orthorhombic Zr$_8$Au$_4$Zn$_3$Hg [Immm] by LDA → electronic DOS in a window of about ±0.4 eV centered on the Fermi energy 0.912 states/eV per atom